DFT results

crystal & space group & case & theory & remark & average phonon thermal conductivity at 300 K from Boltzmann transport with an ML potential [W/m·K] & MLIP-BTE lattice thermal conductivity κ_L in the best-conducting direction at 300 K [W/m·K] & smallest principal value of the MLIP-based BTE lattice thermal conductivity tensor at 300 K [W/m·K] & κ_L anisotropy (max/min) at 300 K from the phonon BTE with an ML potential & directionally averaged lattice thermal conductivity κ_L of the isotopically pure crystal at 300 K from the phonon BTE with an ML potential [W/m·K] & κ_L along a at 300 K (MLIP, BTE) [W/m·K] \\
\hline
Ti2Ni & Fd-3m & temperature: 300 & Boltzmann equation in PET-OMat, on a structure that the potential relaxed and DFT didn't & without scattering by electrons or spins; metallic, and in good metals electrons carry most of the heat; the lattice part leaves out scattering by electrons, so may be too high & 2.01 & 2.01 & 2.01 & 1.00 & 2.03 & 2.01 \\
Zr2V2C3 & C2/m & temperature: 300 & Boltzmann equation in PET-MAD, on a structure that the potential relaxed and DFT didn't & without scattering by electrons; metallic, and in good metals electrons carry most of the heat; the lattice part leaves out scattering by electrons, so may be too high & 26.99 & 36.52 & 20.97 & 1.74 & 30.76 & 23.48 \\